Calculated properties

the gas-phase silylation Pt(CH3)2(CO)2 + Si2H6 → Pt(SiH3)(CH3)(CO)2 + SiH3CH3 was studied in transition-state theory with Eckart tunneling on PW6B95-D3(BJ)//ωB97X-D3(BJ) (remark: not checked against measurements; a far lower saddle may exist), where its log10 k_HPL at 100 °C (k in cm³/molecule/s) equals -28.4, its log10 k_HPL at 200 °C (k in cm³/molecule/s) equals -25.7, its log10 k_HPL at 300 °C (k in cm³/molecule/s) equals -23.8 and its log10 k_HPL at 400 °C (k in cm³/molecule/s) equals -22.5.

gas-phase ligand exchange between WH3(O)F and SiH4 to form WH4(O) and SiH3F was studied in transition-state theory with Eckart tunneling on CCSD(T)//ωB97X-D3(BJ) (ωB97X-V for some structures) (remark: not checked against measurements; its basis overbinds saddles with such heavy atoms, so the barrier is probably too low), where its log10 k_HPL at 100 °C (k in cm³/molecule/s) equals -21.2, its log10 k_HPL at 200 °C (k in cm³/molecule/s) equals -19.6, its log10 k_HPL at 300 °C (k in cm³/molecule/s) equals -18.5 and its log10 k_HPL at 400 °C (k in cm³/molecule/s) equals -17.7.